Calculated properties

Calculations on thermal ALD of MoSi$_{2}$ on Mo/Si-terminated tetragonal MoSi$_{2}$(110) from Mo(PF$_{3}$)$_{6}$, then SiH$_{3}$CH$_{3}$ (doses: 10 Pa for 2 s then 100 Pa for 10 s, with 5 s purges) with a mean-field microkinetic model on rev-vdW-DF2 (worse than guessing on published processes) (remark: this model missed its lab check; saturation is unsure, as dense layers rebuild the surface; no growth of MoSi2, with solid C favoured; that may be false, as this functional puts deposition too far uphill) yield a net areal density of Mo atoms added per cycle at 100 °C of 0.00 atoms/nm², a net areal density of Si atoms added per cycle at 100 °C of 0.00 atoms/nm², a net areal density of Mo atoms added per cycle at 200 °C of 0.00 atoms/nm², a net areal density of Si atoms added per cycle at 200 °C of 0.00 atoms/nm², a net areal density of Mo atoms added per cycle at 300 °C of 0.00 atoms/nm² and a net areal density of Si atoms added per cycle at 300 °C of 0.00 atoms/nm².

With a mean-field microkinetic model on rev-vdW-DF2 (worse than guessing on published processes), we obtain for molybdenum deposition on a Mo(111) substrate by thermal ALD with sequential CpMo(NO)(CO)2 and O$_{2}$ exposures (doses: 10 Pa for 2 s then 100 Pa for 10 s, with 5 s purges) (remark: this model missed its lab check; the growth of metal is probably false, as such processes give oxides; the precursor already loosens a ligand as it lands; the model has no sink for the precursor's carbon, so any that stays limits growth; saturation is unsure, as dense layers rebuild the surface; self-limited growth, with solid MoO2 favoured) a net areal density of Mo atoms added per cycle at 300 °C of 4.8 atoms/nm².

With a mean-field microkinetic model on r2SCAN+rVV10//rev-vdW-DF2 (worse than guessing on published processes), we obtain for thermal ALD of Mo5Si3 on Si-terminated Mo5Si3(110) from MoF5, then SiH3N(CH3)2 (doses: 10 Pa for 2 s then 100 Pa for 10 s, with 5 s purges) (remark: this model missed its lab check; growth from the precursor alone may be false; some by-products' volatility is assumed; saturation is unsure, as dense layers rebuild the surface; no growth of Mo5Si3, with solid C favoured; that may be false, as this functional puts deposition too far uphill; the outcome rests on a by-product's vapour pressure, which is very unsure) a net areal density of Mo atoms added per cycle at 200 °C of 0.061 atoms/nm² and a net areal density of Si atoms added per cycle at 200 °C of 0.17 atoms/nm².

With a mean-field microkinetic model on RPBE//rev-vdW-DF2 (worse than guessing on published processes), we obtain for thermal ALD of Mo2N on Mo/N-terminated β-Mo2N(001) from MoOCl4, then H2, then NH3 (doses: 10 Pa for 2 s then 100 Pa for 10 s then 100 Pa for 10 s, with 5 s purges) (remark: this model missed its lab check; the model lacks some of a nitride's states, so a lack of growth may be false; saturation is unsure, as dense layers rebuild the surface; no growth of Mo2N; that may be false, as this functional puts deposition too far uphill) a net areal density of Mo atoms added per cycle at 200 °C of 0.00 atoms/nm², a net areal density of N atoms added per cycle at 200 °C of 0.00 atoms/nm², a net areal density of Mo atoms added per cycle at 300 °C of 0.00 atoms/nm², a net areal density of N atoms added per cycle at 300 °C of 0.017 atoms/nm², a net areal density of Mo atoms added per cycle at 400 °C of 0.00 atoms/nm² and a net areal density of N atoms added per cycle at 400 °C of 0.00 atoms/nm².